At the AM05 level, ordered Mg₀.₅Cd₀.₅ZnZr (space group Imma) (remark: doubtful: it includes the strain energy of another functional's geometry) shows a heat of formation of -0.1 eV per atom.
According to r2SCAN meta-GGA, Hf₃SnS₈ (space group P2) has an average of the 3 shortest interatomic distances from the S site of 2.546 Å.
At the DFT (PBEsol) level, AlVO₄ (aluminum vanadate) (space group Cmcm) shows a lowest Γ-point phonon frequency excluding acoustic modes (imaginary reported as negative) of 179.6 1/cm, an orientationally averaged electronic relative permittivity ε_r,∞ of 4.122, an average lattice thermal conductivity at 300 K of 20.86 W/m·K, an orientation-averaged phonon thermal conductivity at 300 K for isotopically pure material of 20.89 W/m·K and an isotropically averaged refractive index n(λ → ∞) of 2.030.
According to PET-OMAD-S (machine-learned potential), Mo2WAl (space group P4/mmm) has a cell volume per atom of 15 A^3/atom.